First-principles data

## ordered LaAl₀.₅In₀.₅O [P4mm]
MACE-MPA-0 (machine-learned potential) results
enthalpy of mixing ΔH_mix from the P4/nmm end members LaInO and LaAlO: -1.546 meV per atom